Computed values

Within r2SCAN meta-GGA, the (10-10) surface of Pd6Sn2Si [P-62m] (6.0 Å film) is found to have a calculated bandgap energy of 0.00 eV.

Within HSE06 hybrid DFT, tetragonal Ti2MnIn(110) [P4/mmm] (4.3 Å slab) is found to have a calculated bandgap energy of 0.00 eV.

cubic Cs2KRhCl6(110) [Fm-3m] (11.2 Å slab) was studied in HISS+SOC, where its calculated bandgap energy equals 3.91 eV.

BaMgGaSn2 [I-4m2] was studied in r2SCAN meta-GGA, where its calculated bandgap energy equals 0.00 eV.

monoclinic NbWSe4 [Pm] was studied in rVV10, where its calculated bandgap energy equals 0.00 eV.

Within HSE12, tetragonal Ta4GaB [P4/mcc] is found to have a calculated bandgap energy of 0.00 eV.

hexagonal Y2IrGa3(10-10) [P6_3/mmc] (14.1 Å slab) was studied in DFT (PBEsol), where its calculated bandgap energy equals 0.00 eV.

monoclinic CsAuSe2S(001) [C2/c] (7.0 Å slab) was studied in HSE06 hybrid DFT, where its calculated bandgap energy equals 2.58 eV.

Within HSE06 hybrid DFT, monoclinic Hf2TiN3 [P2_1/m] is found to have a calculated bandgap energy of 0.00 eV.

Within HSE06 hybrid DFT, the (110) surface of Ba2Ti3Se8 [C2/m] (6.6 Å film) is found to have a calculated bandgap energy of 1.44 eV.

Within vdW-DF3-opt1, tetragonal BaBiS2F [P4/nmm] is found to have a calculated bandgap energy of 0.84 eV.

Cd2MgZnO4 [P1] was studied in HSEsol, where its calculated bandgap energy equals 1.90 eV.